Crystal  Space group  System  Functional  Remark  E_vac − E_CBM [eV]
In6 S3 Se2 Te1  Cm  atomically thin sheet, 1 layer thick  PBE+D3(BJ)  doubtful  4.59
Mo1 O4 W1  Cm  atomically thin sheet, 2-layer slab  PBE+D3(BJ)  -  5.41
S1 Te1 W1  R3m  atomically thin sheet, 2-layer slab  HSE06@PBE  doubtful  5.33
Al1 As1 Ga1 Sb1  R3m  (11-20) facet, 4.2 Å thin film  GGA-PBEsol  -  3.76
h-GaTe  -  atomically thin sheet, 3-layer slab  r2SCAN+D3(BJ)  -  4.13
O6 Sn1 Sr2 Ti1  I4/m  (100) facet, 5.6 Å thin film  GGA-PBE  -  2.46
Cd1 Mg1 S2  P3m1  (11-20) facet, 6.1 Å thin film  PBE+D3  -  3.58
Br4 Pb1 Sn1  C2/m  atomically thin sheet, 1 layer thick  rev-vdW-DF2  -  4.42